Calculated properties

Cs$_{2}$NiVS$_{4}$ in C2/c / r2SCAN+rVV10 / electron mass (along b) 7.6 m_e / electron mass (at 20° from the normal to the ab plane) 12 m_e / electron mass (at 20° from a) 20 m_e
Cr2FeC2 in Cmcm / r2SCAN / log moment slope with log volume 3.22 / hydrostatic bulk modulus 198 GPa
SrNbO$_{2}$N in Ima2 / r2SCAN / mean Bader charge (Sr) 1.60 e / mean Bader charge (Nb) 2.67 e / mean Bader charge (O) -1.35 e / mean Bader charge (N) -1.57 e
Ti$_{2}$Rh$_{5}$Sn in Pbam / r2SCAN / mean Bader charge (Ti) 1.54 e / mean Bader charge (Rh) -0.71 e / mean Bader charge (Sn) 0.48 e
La$_{3}$CBi in Pm-3m / r2SCAN+rVV10 / field gradient Vzz (La) -39.7 ×10²¹ V/m² / field gradient's asymmetry (La) 0.00 / quadrupole coupling size (La) 198 MHz / highest NQR line (La) 42.3 MHz / field gradient Vzz (C) 0.00 ×10²¹ V/m² / field gradient Vzz (Bi) 0.00 ×10²¹ V/m²
Ag$_{4}$BiP$_{10}$ in R3m / r2SCAN / states at the Fermi level per eV per atom of its element (Ag 4d) 0.024 / states at the Fermi level per eV per atom of its element (Bi 6s) 0.083 / states at the Fermi level per eV per atom of its element (Bi 6p) 0.72 / states at the Fermi level per eV per atom of its element (P 3p) 0.095
NiCuZnGa in F-43m / r2SCAN / mean Bader basin volume (Ni) 12.6 Å³ / mean Bader basin volume (Cu) 12.0 Å³ / mean Bader basin volume (Zn) 11.5 Å³ / mean Bader basin volume (Ga) 12.7 Å³
Pu$_{2}$Pd$_{2}$In in P4/mbm / r2SCAN / field gradient Vzz (Pd) 10.7 ×10²¹ V/m² / field gradient's asymmetry (Pd) 0.66 / quadrupole coupling size (Pd) 171 MHz / highest NQR line (Pd) 48.0 MHz / field gradient Vzz (In) 7.60 ×10²¹ V/m² / field gradient's asymmetry (In) 0.33
Ba$_{6}$Se$_{3}$SCl$_{2}$ in C2/m / r2SCAN+rVV10 / plasma frequency 3.21 eV / rms Fermi velocity 6.46 ×10⁵ m/s / resistivity times mean free path 31.7 ×10⁻¹⁶ Ω m² / lowest plasma frequency 3.05 eV / highest plasma frequency 3.32 eV / resistivity times mean free path along best axis 29.8 ×10⁻¹⁶ Ω m²
NaPbIn$_{2}$Br$_{6}$ in R3 / r2SCAN+rVV10 / energy above hull 106 meV/atom / cohesive energy 2.84 eV/atom / density 4.60 g/cm³ / formation energy with spin-orbit coupling -0.967 eV/atom
TlAgFe$_{2}$I$_{8}$ in C2/m / r2SCAN+U+rVV10 / volume 40 Å³/atom
SrYGe3 in Cmcm / r2SCAN / reflectance (450 nm) 41 % / reflectance (550 nm) 43 % / reflectance (633 nm) 44 % / reflectance (650 nm) 44 %